[PBEsol] Σ3 (111)[1-10] symmetric tilt grain-boundary diffusion of the substitutional Cl–vacancy pair, vacancy on Ru sites, in CsCl-type RuAl (remark: not checked against measurements): segregation energy from the same defect in bulk RuAl (negative if bound) = -3.17 eV